Calculated properties

Ti4N (Pm-3m), constrained to the Zr4N lattice
functional: r²SCAN+SOC
remark: doubtful: the cells may be in different spin or electronic states, so their differences needn't come from the stated change
N(E) within ~0.2 eV of EF: 1.008 states/eV per atom